tetragonal ordered Hf0.5Zr0.5O2 in P-421m; HSE06+BSE; binding energy of the lowest direct exciton 0.557 eV; refractive index at 589 nm with excitons 2.128
rhombohedral NaScS2 in R3m; HSE06+BSE; binding energy of the lowest direct exciton 0.518 eV; energy of the lowest bright exciton 3.058 eV; refractive index at 589 nm with excitons 2.727
anhydrite (CaSO4), +1.6% strain along [100], no Poisson relaxation; HSE06+BSE; binding energy of the lowest direct exciton 1.539 eV; energy of the lowest bright exciton 7.233 eV; refractive index at 589 nm with excitons 1.704 [experiment: unstrained CaSO4 (orthorhombic, Cmcm): refractive index = 1.569 (single value listed)]
tetragonal GaHCl in I4/mmm; HSE06+BSE; binding energy of the lowest direct exciton 0.769 eV; energy of the lowest bright exciton 3.221 eV; refractive index at 589 nm with excitons 2.243
tetragonal YGe2NbO8 in I-4m2; HSE06+BSE; binding energy of the lowest direct exciton 0.850 eV; energy of the lowest bright exciton 3.966 eV; refractive index at 589 nm with excitons 2.219
ferroelectric orthorhombic HfO2; HSE06+BSE; binding energy of the lowest direct exciton 0.575 eV; energy of the lowest bright exciton 5.727 eV; refractive index at 589 nm with excitons 2.252 [experiment: HfO2 (phase not stated): refractive index = 1.95 (infrared)]
monoclinic Cs2LiAg3F6 in C2; HSE06+BSE; binding energy of the lowest direct exciton 1.184 eV
tetragonal ordered Ba0.5Sr0.5MoO4 in I-4m2; HSE06+BSE; binding energy of the lowest direct exciton 2.150 eV; energy of the lowest bright exciton 3.654 eV; refractive index at 589 nm with excitons 1.858
NaLa2TaO6 in P21/c, +2.25% shear strain between [010] and [100]; HSE06+BSE (remark: doubtful); binding energy of the lowest direct exciton 0.991 eV; energy of the lowest bright exciton 5.081 eV; refractive index at 589 nm with excitons 2.121
tetragonal double perovskite Sr2CdWO6 in I4/m, at 6 GPa; HSE06+BSE; binding energy of the lowest direct exciton 0.886 eV; energy of the lowest bright exciton 4.058 eV; refractive index at 589 nm with excitons 2.222
monoclinic CsRbHOI in Cm; HSE06+BSE; binding energy of the lowest direct exciton 0.768 eV; energy of the lowest bright exciton 3.951 eV; refractive index at 589 nm with excitons 1.808
rhombohedral SrTiF6 in R-3m; HSE06+BSE; binding energy of the lowest direct exciton 3.162 eV; energy of the lowest bright exciton 4.255 eV; refractive index at 589 nm with excitons 1.635